Calculated properties

Compound	Space group	Method	Result
TiOSCl6	P-1	r2SCAN+U+rVV10	Cl 3p electron count per atom (filled states) 5.3; occupied Cl 3p band centre relative to the VBM -1.73 eV
Ca2Pt7AlAs3	I-4m2	r²SCAN	Pt 5d electron count per atom (filled states) 9.0; Pt 5d-band center vs. E_F (occupied states) -3.71 eV; Al 3p electron count per atom (filled states) 2.1; Al 3p-band center vs. E_F (occupied states) -4.99 eV; As 4s electron count per atom (filled states) 1.6; As 4s-band center vs. E_F (occupied states) -12.27 eV
TlFeOsO6	P312	r2SCAN+U	Os 5d electron count per atom (filled states) 5.0; Os 5d-band center vs. E_F (occupied states) -5.38 eV; O 2p electron count per atom (filled states) 4.9; O 2p-band center vs. E_F (occupied states) -4.04 eV
BaAgCr2O8	P-1	r²SCAN	Ag 4d electron count per atom (filled states) 9.3; occupied Ag 4d band centre relative to the VBM -2.84 eV; Ba 5p electron count per atom (filled states) 5.9; occupied Ba 5p band centre relative to the VBM -10.97 eV; Cr 3d electron count per atom (filled states) 3.9; occupied Cr 3d band centre relative to the VBM -4.27 eV
In2Ga4Sn3	C2/m	r²SCAN	Ga 4p electron count per atom (filled states) 2.0; Ga 4p-band center vs. E_F (occupied states) -3.83 eV; Sn 5s electron count per atom (filled states) 1.5; Sn 5s-band center vs. E_F (occupied states) -6.68 eV; Sn 5p electron count per atom (filled states) 2.3; Sn 5p-band center vs. E_F (occupied states) -3.06 eV
Cs2ZnPH	P2_1/m	r2SCAN+rVV10	H 1s electron count per atom (filled states) 1.6; occupied H 1s band centre relative to the VBM -3.25 eV
CsNiNbO2F4	C2	r2SCAN+U	Cs 5p electron count per atom (filled states) 6.0; occupied Cs 5p band centre relative to the VBM -6.26 eV; Ni 3d electron count per atom (filled states) 8.1; occupied Ni 3d band centre relative to the VBM -1.80 eV; Nb 4d electron count per atom (filled states) 2.4; occupied Nb 4d band centre relative to the VBM -3.77 eV
LaPtAgAl5	Imm2	r²SCAN	Ag 4d electron count per atom (filled states) 9.7; Ag 4d-band center vs. E_F (occupied states) -6.47 eV; Al 3p electron count per atom (filled states) 2.2; Al 3p-band center vs. E_F (occupied states) -3.73 eV
TiV2Te6	C2/m	r2SCAN+rVV10	Ti 3d electron count per atom (filled states) 2.9; Ti 3d-band center vs. E_F (occupied states) -2.12 eV; V 3d electron count per atom (filled states) 3.9; V 3d-band center vs. E_F (occupied states) -1.57 eV; Te 5s electron count per atom (filled states) 1.8; Te 5s-band center vs. E_F (occupied states) -11.03 eV
Sc3Cu2Zn3	P-62m	r²SCAN	Sc 3d electron count per atom (filled states) 2.1; Sc 3d-band center vs. E_F (occupied states) -1.78 eV; Cu 3d electron count per atom (filled states) 9.7; Cu 3d-band center vs. E_F (occupied states) -3.64 eV; Zn 3d electron count per atom (filled states) 10; Zn 3d-band center vs. E_F (occupied states) -7.27 eV
C10H7CuN7O	P-1	r2SCAN+rVV10	Cu 3d electron count per atom (filled states) 9.2; occupied Cu 3d band centre relative to the VBM -2.08 eV; C 2p electron count per atom (filled states) 2.5; occupied C 2p band centre relative to the VBM -4.87 eV; O 2p electron count per atom (filled states) 4.6; occupied O 2p band centre relative to the VBM -4.59 eV
Rb4Sc3UTe8	R-3m	r2SCAN+rVV10	Rb 4p electron count per atom (filled states) 6.0; occupied Rb 4p band centre relative to the VBM -12.54 eV; Sc 3d electron count per atom (filled states) 1.6; occupied Sc 3d band centre relative to the VBM -2.98 eV; U 6d electron count per atom (filled states) 2.1; U 5f electron count per atom (filled states) 3.2
Sc6GaS4	Cmcm	r²SCAN	Sc 3d electron count per atom (filled states) 1.9; Sc 3d-band center vs. E_F (occupied states) -2.76 eV; Ga 4s electron count per atom (filled states) 1.3; Ga 4s-band center vs. E_F (occupied states) -6.34 eV; Ga 4p electron count per atom (filled states) 2.8; Ga 4p-band center vs. E_F (occupied states) -1.75 eV
CrB-type SrGe	-	r²SCAN	Ge 4s electron count per atom (filled states) 1.6; Ge 4s-band center vs. E_F (occupied states) -8.47 eV; Ge 4p electron count per atom (filled states) 3.5; Ge 4p-band center vs. E_F (occupied states) -2.36 eV
Sr2MgTe3	Pnma	r2SCAN+rVV10	Te 5s electron count per atom (filled states) 1.9; occupied Te 5s band centre relative to the VBM -10.09 eV; Te 5p electron count per atom (filled states) 5.4; occupied Te 5p band centre relative to the VBM -1.62 eV
NiPNO5	Pmn2_1	r2SCAN+U+rVV10	Ni 3d electron count per atom (filled states) 8.1; occupied Ni 3d band centre relative to the VBM -2.80 eV; P 3p electron count per atom (filled states) 1.0; occupied P 3p band centre relative to the VBM -5.15 eV; N 2p electron count per atom (filled states) 2.4; occupied N 2p band centre relative to the VBM -8.32 eV
LiYbW2O8	P2/c	r²SCAN	Yb 5d electron count per atom (filled states) 1.1; occupied Yb 5d band centre relative to the VBM -3.33 eV; Yb 4f electron count per atom (filled states) 13; occupied Yb 4f band centre relative to the VBM -1.26 eV; W 5d electron count per atom (filled states) 3.0; occupied W 5d band centre relative to the VBM -4.17 eV
Ag2Au3Zn6	Cmmm	r²SCAN	Ag 4d electron count per atom (filled states) 9.8; Ag 4d-band center vs. E_F (occupied states) -5.54 eV; Au 5d electron count per atom (filled states) 9.8; Au 5d-band center vs. E_F (occupied states) -4.85 eV; Zn 3d electron count per atom (filled states) 10; Zn 3d-band center vs. E_F (occupied states) -7.76 eV
Si(PO4)(OH)	C2/c	r²SCAN	O 2p electron count per atom (filled states) 5.1; occupied O 2p band centre relative to the VBM -3.59 eV
BaPd2P3	P2_1/c	r²SCAN	Ba 5p electron count per atom (filled states) 6.0; occupied Ba 5p band centre relative to the VBM -13.82 eV; Pd 4d electron count per atom (filled states) 9.1; occupied Pd 4d band centre relative to the VBM -3.63 eV; P 3p electron count per atom (filled states) 3.8; occupied P 3p band centre relative to the VBM -3.61 eV
SrYB12	P4/mmm	r²SCAN	Y 4d electron count per atom (filled states) 1.6; Y 4d-band center vs. E_F (occupied states) -4.42 eV; B 2p electron count per atom (filled states) 2.5; B 2p-band center vs. E_F (occupied states) -5.68 eV
Co2Pt	Cm	r²SCAN	Co 3d electron count per atom (filled states) 7.7; Co 3d-band center vs. E_F (occupied states) -2.76 eV; Pt 5d electron count per atom (filled states) 9.0; Pt 5d-band center vs. E_F (occupied states) -4.23 eV
KCaPuF6	P-31c	r2SCAN+U	K 3p electron count per atom (filled states) 6.0; occupied K 3p band centre relative to the VBM -13.13 eV; Pu 6d electron count per atom (filled states) 0.9; occupied Pu 6d band centre relative to the VBM -5.65 eV; Pu 5f electron count per atom (filled states) 5.2; occupied Pu 5f band centre relative to the VBM -0.47 eV
Ca2Pt5P2	P4/mmm	r²SCAN	Pt 5d electron count per atom (filled states) 9.1; Pt 5d-band center vs. E_F (occupied states) -3.58 eV; P 3p electron count per atom (filled states) 3.7; P 3p-band center vs. E_F (occupied states) -5.58 eV
C16H12F3N3O3S	P-1	r2SCAN+rVV10	C 2p electron count per atom (filled states) 2.7; occupied C 2p band centre relative to the VBM -5.05 eV; H 1s electron count per atom (filled states) 0.7; occupied H 1s band centre relative to the VBM -5.96 eV; O 2p electron count per atom (filled states) 4.9; occupied O 2p band centre relative to the VBM -2.94 eV
Fe14GaAl	Cmmm	r²SCAN	Al 3p electron count per atom (filled states) 2.7; Al 3p-band center vs. E_F (occupied states) -3.89 eV
Zr3As2	Pnma	r²SCAN	Zr 4d electron count per atom (filled states) 3.1; Zr 4d-band center vs. E_F (occupied states) -2.30 eV; As 4s electron count per atom (filled states) 1.5; As 4s-band center vs. E_F (occupied states) -11.79 eV; As 4p electron count per atom (filled states) 3.7; As 4p-band center vs. E_F (occupied states) -3.90 eV
Zr8VSn2	Immm	r²SCAN	Zr 4d electron count per atom (filled states) 3.1; Zr 4d-band center vs. E_F (occupied states) -1.45 eV; V 3d electron count per atom (filled states) 3.9; V 3d-band center vs. E_F (occupied states) -1.46 eV; Sn 5s electron count per atom (filled states) 1.3; Sn 5s-band center vs. E_F (occupied states) -8.06 eV
C8H8N2Na2O14U	P-1	r2SCAN+U	O 2p electron count per atom (filled states) 4.7; occupied O 2p band centre relative to the VBM -2.98 eV; N 2p electron count per atom (filled states) 3.2; occupied N 2p band centre relative to the VBM -4.25 eV; H 1s electron count per atom (filled states) 0.4; occupied H 1s band centre relative to the VBM -6.48 eV
Mg2Ti2Ir3	R-3m	r²SCAN	Ti 3d electron count per atom (filled states) 2.9; Ti 3d-band center vs. E_F (occupied states) -2.58 eV; Ir 5d electron count per atom (filled states) 8.2; Ir 5d-band center vs. E_F (occupied states) -2.92 eV
RbMoF6	Immm	r2SCAN+U	Rb 4p electron count per atom (filled states) 6.0; occupied Rb 4p band centre relative to the VBM -8.89 eV; Mo 4d electron count per atom (filled states) 3.1; occupied Mo 4d band centre relative to the VBM -5.45 eV; F 2p electron count per atom (filled states) 5.5; occupied F 2p band centre relative to the VBM -4.26 eV
CuMn5Cl12	C2/m	r2SCAN+U+rVV10	Cu 3d electron count per atom (filled states) 9.4; occupied Cu 3d band centre relative to the VBM -2.29 eV; Mn 3d electron count per atom (filled states) 5.2; occupied Mn 3d band centre relative to the VBM -2.88 eV; Cl 3p electron count per atom (filled states) 5.6; occupied Cl 3p band centre relative to the VBM -2.70 eV